{"compound": "KPdH2", "space_group": "P4/mmm", "method": "r2SCAN+rVV10", "transport spin polarization (negative if minority spins dominate) [%]": 0.0, "rms electron velocity at the Fermi level [10⁵ m/s]": 11.24, "lowest intraband plasma frequency over all polarization directions [eV]": 1.57, "electron mean free path–resistivity product λρ_0 [10⁻¹⁶ Ω m²]": 20.9, "resistivity–mean free path product along the most favorable axis [10⁻¹⁶ Ω m²]": 14.6, "highest ρλ among the transport axes [10⁻¹⁶ Ω m²]": 146.6}
{"compound": "Ti2S3 (titanium(III) sulfide)", "space_group": "R3m", "method": "vdW-DF3-opt2", "density [g/cm^3]": 3.64, "formation energy with respect to competing phases [meV per atom]": 114, "Fermi-level density of states [per eV per atom]": 0.69, "measured": "Ti2S3 (phase not stated): density = 3.58 g/cm³"}